{"formula": "Pd7Sc3", "sg": "#12", "case": "(1 0 0) facet, 7.0 Å thick film", "xc": "HSE12s", "remark": "doubtful: it includes the strain energy of another functional's geometry", "surface energy σ [J/m^2]": 1.5}
{"formula": "AuAg7Ge2Sb", "sg": "#8", "xc": "LDA", "density of states within about 0.4 eV of the Fermi energy [states/eV per atom]": 0.331}